Compound, Symmetry, System, Method, Remark, Result
Mg3 Ru2 Y4, P2/m, -, SevenNet-0 (machine-learned potential), -, VRH shear modulus G 14.95 GPa; modulus of elasticity (Hill average) 40.97 GPa; Hill-averaged Poisson ratio 0.370; longitudinal acoustic velocity (polycrystalline average) 4.012 km s⁻¹; polycrystalline transverse sound velocity 1.820 km s⁻¹; Debye temperature from elastic constants 206.8 K
Ru4 Sc3 Si1, P4/mmm, "Va_Sc× defect (14-fold site), 32-atom supercell", r2SCAN meta-GGA, -, average outward relaxation of the first-neighbor shell around the defect -0.036 angstrom; greatest distance moved by any host atom 0.094 angstrom
As2 Cd1 Rb2 Sr1, P-4m2, "Sr_Rb× defect, 24-atom supercell, referenced to the pure elements", HSE06 hybrid DFT, doubtful: it includes the strain energy of another functional's geometry, E_f 0.08 eV
Cl2 I1 Na1, P6_3/mmc, "(10-10) surface, t_film = 11.4 Å", HSE06 hybrid DFT, -, ionization potential (IP) 6.82 eV
Te1 Zr2, C2/m, -, r2SCAN meta-GGA, -, minimum distance between any two atoms 2.922 angstrom
Bi2 Hg1 Sn1, Fm-3m, "(110) surface, t_film = 5.4 Å", r2SCAN+SOC, doubtful, electron work function 4.06 eV
Fe1 Pt2 Zn1, P4/mmm, "(110) surface, t_film = 5.9 Å", WC, doubtful: it includes the strain energy of another functional's geometry, surface energy σ 2.26 J/m2
Mo7 V1, P4/mmm, "W_Mo defect (site 2 of 4), 1/28 substitution", HSE06 hybrid DFT, -, energy of substitution -0.03 eV
Al1 Cu1 Ti1, P-6m2, "(11-20) surface, t_film = 10.5 Å", HSE06 hybrid DFT, -, calculated E_gap 0.00 eV
Cd3 Mg2 S5, R-3m, "Al_Cd defect (site 2 of 2), 1/9 substitution", r2SCAN meta-GGA, doubtful, energy of substitution 0.10 eV
Mo1 S1 Te1, P3m1, -, MS-B86bl, -, calculated gap between the highest occupied and lowest unoccupied levels 0.000 eV
Ga1 Pt8, I4/mmm, "(100) surface, t_film = 8.3 Å", DFT (PBEsol), -, electron work function 5.31 eV